Calculated properties

crystal & case & method & remark & result \\
\hline
c-silicon & Au$_\text{Si}$–Se$_\text{Si}$ complex, charge 0, spin 1/2, about Cs symmetry, nucleus: Au with 3 Si at 2.35 to 2.37 Å and 1 Se at 2.76 Å, part of the defect and with the most spin & HSE06 & sensitive to the k-mesh & site spin magnetisation (Voronoi-cell integration) 0.202 electrons; integrated s spin density inside the atomic PAW sphere -0.004 electrons; N$_{p}$↑ − N$_{p}$↓ in the atom's PAW sphere 0.088 electrons; integrated d spin density inside the atomic PAW sphere 0.048 electrons \\
a-In-Ga-O (cation ratio In:Ga = 2:1) & O atom (neighbours In at 2.08 Å (which has 4 O), In at 2.23 Å (5 O), In at 2.24 Å (6 O); 3.19 Å from the defect) at interstitial H (charge -1; as H on metal; nearest metals In at 1.8 Å, In at 2.0 Å, In at 2.1 Å, Ga at 3.2 Å and In at 3.5 Å) & HSE06 on r2SCAN geometries & such values missed their lab check; a learned potential made the glass; usually not the lowest form at this charge & ¹⁷O quadrupolar coupling constant C_Q 5.39 MHz; electric-field-gradient (EFG) asymmetry η 0.34 \\
SiO$_{2}$/strained-Si$_{0.75}$Ge$_{0.25}$(001) (in-plane lattice constant of Si) & Si atom (bonded to 3 Si at 2.33 to 2.34 Å and 1 Ge at 2.37 Å; 2.6 Å from the defect's centre; 8.9 Å into the Si0.75Ge0.25 from the interface) at interstitial H (charge -1; 8.9 Å into the Si0.75Ge0.25 from the interface) in a stack & r2SCAN ΔSCF on HSE06 geometries & atoms' shifts narrowly missed their lab check; one small model of the interface; the alloy is an ordered stand-in; the frozen core made Si's shifts 12% too large in test molecules & Si 2p core-level shift relative to the mean binding energy inside defect-free Si$_{0.75}$Ge$_{0.25}$ -0.52 eV \\
amorphous In-Ga-Zn oxide (In:Ga:Zn = 2:3:1) & O atom (of those within 4 Å) whose 1s level changes most at an O vacancy (charge +2) & r2SCAN with half a core hole & such values missed their lab check; a learned potential made the glass; some sites include a lasting rearrangement of the glass & O K-edge onset (σ = 0.25 Mb, 1 eV broadening, calibrated to expt. ZnO peak, avg. of 36 sites) 531.91 eV; onset energy E$_{onset}$ of the O K absorption edge at 0.25 Mb (smallest of 36 site values, 1 eV broadening, calibrated against the measured ZnO peak) 530.55 eV; maximum O K-edge absorption onset over 36 sites (cross-section threshold 0.25 Mb, 1 eV broadening, calibrated to the measured ZnO peak) 532.96 eV; spread (1 s.d.) of the X-ray absorption onset at the oxygen K edge among 36 sites 0.54 eV; mean O K-edge onset energy of the 8 sites coordinated by 2 In and 1 Ga (at a cross section of 0.25 Mb, 1 eV broadening, aligned to the experimental ZnO peak) 531.54 eV; photon energy at which the O K-edge absorption cross-section rises to 0.25 Mb (mean of the 5 sites where the absorber is bonded to 2 In, 1 Ga and 1 Zn, 1 eV broadening, calibrated on the experimental ZnO peak) 531.65 eV \\